Calculated properties

- an isolated pair of neutral H and Mo atoms, lowest electronic state found, head-on collision, by centre-of-mass energy: scalar-relativistic Hartree-Fock (remark: not checked against measurements) closest-approach distance at 1000 eV 0.1851 Å, closest-approach distance at 3000 eV 0.0986 Å
- isolated neutral Br–Lu atom pair, b = 0 trajectory on the lowest electronic state found, as a function of relative translational energy: scalar-relativistic LDA (remark: not checked against measurements) closest-approach distance at 1 eV 1.821 Å, closest-approach distance at 3 eV 1.763 Å, closest-approach distance at 10 eV 1.628 Å, closest-approach distance at 30 eV 1.426 Å, closest-approach distance at 100 eV 1.152 Å, closest-approach distance at 300 eV 0.908 Å
- an isolated pair of neutral S and Ir atoms, lowest electronic state found, head-on collision, by centre-of-mass energy: scalar-relativistic r2SCAN (remark: not checked against measurements; lacks spin-orbit coupling, which matters here) closest-approach distance at 1 eV 1.597 Å, closest-approach distance at 3 eV 1.549 Å, closest-approach distance at 10 eV 1.438 Å, closest-approach distance at 30 eV 1.272 Å, closest-approach distance at 100 eV 1.043 Å
- isolated neutral Cl–Ta atom pair, b = 0 trajectory on the lowest electronic state found, as a function of relative translational energy: scalar-relativistic LDA (remark: not checked against measurements; lacks spin-orbit coupling, which matters here) closest-approach distance at 1 eV 1.659 Å, closest-approach distance at 3 eV 1.610 Å, closest-approach distance at 10 eV 1.489 Å, closest-approach distance at 30 eV 1.306 Å, closest-approach distance at 100 eV 1.052 Å
- isolated neutral Se–Sb atom pair, b = 0 trajectory on the lowest electronic state found, as a function of relative translational energy: scalar-relativistic ωB97M-V (remark: not checked against measurements) closest-approach distance at 1000 eV 0.669 Å, closest-approach distance at 3000 eV 0.4722 Å
- isolated neutral Ru–Os atom pair, b = 0 trajectory on the lowest electronic state found, as a function of relative translational energy: scalar-relativistic PBE0 (remark: not checked against measurements) closest-approach distance at 300 eV 0.951 Å, closest-approach distance at 1000 eV 0.725 Å, closest-approach distance at 3000 eV 0.533 Å
- an isolated pair of neutral He and Ge atoms, lowest electronic state found, head-on collision, by centre-of-mass energy: scalar-relativistic ωB97M-V (remark: not checked against measurements) closest-approach distance at 1 eV 1.623 Å, closest-approach distance at 3 eV 1.337 Å, closest-approach distance at 10 eV 1.054 Å, closest-approach distance at 30 eV 0.821 Å, closest-approach distance at 100 eV 0.580 Å, closest-approach distance at 300 eV 0.3811 Å
- an isolated pair of neutral P and V atoms, lowest electronic state found, head-on collision, by centre-of-mass energy: scalar-relativistic CCSD(T) (remark: not checked against measurements; less sure, as one determinant describes the pair poorly) closest-approach distance at 30 eV 1.168 Å
- isolated neutral Se–Nb atom pair, b = 0 trajectory on the lowest electronic state found, as a function of relative translational energy: scalar-relativistic CCSD(T) (remark: not checked against measurements; less sure, as one determinant describes the pair poorly) closest-approach distance at 100 eV 1.124 Å
- isolated neutral Ru–La atom pair, b = 0 trajectory on the lowest electronic state found, as a function of relative translational energy: scalar-relativistic CCSD(T) (remark: not checked against measurements) closest-approach distance at 10 eV 1.559 Å, closest-approach distance at 30 eV 1.407 Å, closest-approach distance at 100 eV 1.188 Å, closest-approach distance at 300 eV 0.968 Å, closest-approach distance at 1000 eV 0.717 Å
- an isolated pair of neutral W and Tl atoms, lowest electronic state found, head-on collision, by centre-of-mass energy: scalar-relativistic MP2 (remark: not checked against measurements; lacks spin-orbit coupling, which matters here; less sure, as one determinant describes the pair poorly) closest-approach distance at 1 eV 2.195 Å, closest-approach distance at 3 eV 2.057 Å, closest-approach distance at 10 eV 1.828 Å, closest-approach distance at 30 eV 1.575 Å
- an isolated pair of neutral Cl and Pd atoms, lowest electronic state found, head-on collision, by centre-of-mass energy: scalar-relativistic r2SCAN (remark: not checked against measurements) closest-approach distance at 1000 eV 0.561 Å, closest-approach distance at 3000 eV 0.3836 Å
- isolated neutral In–Tl atom pair, b = 0 trajectory on the lowest electronic state found, as a function of relative translational energy: scalar-relativistic LDA (remark: not checked against measurements; lacks spin-orbit coupling, which matters here) closest-approach distance at 1 eV 2.107 Å, closest-approach distance at 3 eV 1.991 Å, closest-approach distance at 10 eV 1.785 Å, closest-approach distance at 30 eV 1.552 Å, closest-approach distance at 100 eV 1.279 Å
- isolated neutral Ni–Te atom pair, b = 0 trajectory on the lowest electronic state found, as a function of relative translational energy: scalar-relativistic CCSD(T) (remark: not checked against measurements; less sure, as one determinant describes the pair poorly) closest-approach distance at 1 eV 1.789 Å, closest-approach distance at 3 eV 1.710 Å
- isolated neutral W–Pt atom pair, b = 0 trajectory on the lowest electronic state found, as a function of relative translational energy: scalar-relativistic r2SCAN (remark: not checked against measurements; lacks spin-orbit coupling, which matters here) closest-approach distance at 1 eV 1.801 Å, closest-approach distance at 3 eV 1.745 Å, closest-approach distance at 10 eV 1.622 Å, closest-approach distance at 30 eV 1.450 Å, closest-approach distance at 100 eV 1.219 Å
- an isolated pair of neutral Ca and Ge atoms, lowest electronic state found, head-on collision, by centre-of-mass energy: scalar-relativistic r2SCAN (remark: not checked against measurements) closest-approach distance at 1 eV 2.021 Å, closest-approach distance at 3 eV 1.844 Å, closest-approach distance at 10 eV 1.564 Å, closest-approach distance at 30 eV 1.297 Å, closest-approach distance at 100 eV 1.012 Å, closest-approach distance at 300 eV 0.750 Å